{"formula": "Fe₂SrP₂", "sg": "I4/mmm, No. 139", "xc": "PBEsol+DMFT", "theoretical energy gap [eV]": 0.0, "measured": "band gap 0 eV (a metal, no gap)"}
{"formula": "Ni7In3", "sg": "C2/m", "case": "(100) surface, 6.5 Å film", "xc": "PBEsol+DMFT", "theoretical energy gap [eV]": 0.0}
{"formula": "Pt₂YLa (0 1 0) surface", "sg": "Amm2, No. 38", "case": "5.7 Å film", "xc": "HISS", "theoretical energy gap [eV]": 0.0}
{"formula": "CaBaSi (0 1 0) surface", "sg": "Pnma, No. 62", "case": "10.0 Å film", "xc": "HSE06", "theoretical energy gap [eV]": 0.7}
{"formula": "Bi₂Sb₄STe₈", "sg": "Cm, No. 8", "case": "two-dimensional (2D) nanosheet, 1 layer", "xc": "HSEsol+SOC", "theoretical energy gap [eV]": 0.5}
{"formula": "ZnNi₂Y₃", "sg": "P4/mmm, No. 123", "xc": "HISS", "theoretical energy gap [eV]": 0.0}
{"formula": "AlScCu₂Se₄", "sg": "Fmm2, No. 42", "xc": "r2SCANh", "theoretical energy gap [eV]": 2.1}
{"formula": "Pt8Sb", "sg": "I4/mmm", "case": "(100) surface, 8.4 Å film", "xc": "r2SCAN+SOC", "theoretical energy gap [eV]": 0.0}
{"formula": "MgSc2Hf", "sg": "R-3m", "case": "(10-10) surface, 4.6 Å film", "xc": "PBEsol", "theoretical energy gap [eV]": 0.0}
{"formula": "Sr3Pd6Sn3As2P", "sg": "Fmm2", "xc": "r2SCAN", "theoretical energy gap [eV]": 0.0}
{"formula": "ScGa11Ge6O30", "sg": "P1", "xc": "r2SCANh", "theoretical energy gap [eV]": 4.3}
{"formula": "Mo₂TaSi₆ (1 0 0) surface", "sg": "C2/m, No. 12", "case": "11.8 Å film", "xc": "LDA", "theoretical energy gap [eV]": 0.0}